DFT results

a-InGaZnO (In:Ga:Zn = 2:1:3), O atom (of a hydroxyl; neighbours Ga at 1.98 Å (which has 4 O), Zn at 2.25 Å (5 O), In at 2.29 Å (6 O); H at 0.975 Å; 0.97 Å from the defect) at interstitial H (charge +1; as a hydroxyl; nearest metals Ga at 2.4 Å, Zn at 2.6 Å, Zn at 2.7 Å, In at 2.7 Å and Ga at 3.0 Å) / DFT (r2SCAN) (remark: such values missed their lab check; a learned potential made the glass) / C_Q(¹⁷O): -6.22 MHz / asymmetry parameter η of the electric field gradient tensor: 0.74
adsorbate-free Mo(110), band of the rock of CH3 bonded to Al (mixed with the rock of CH3 bonded to Al and Mo; the higher in wavenumber of 2 such; one mode per cell) at the reacting site after the step AlMe3 → AlMe2* + Me*, 1.1 nm² cell / rev-vdW-DF2 (remark: not checked against measurements; the product may have lower forms) / surface-normal component of the infrared intensity per cell: 11 km/mol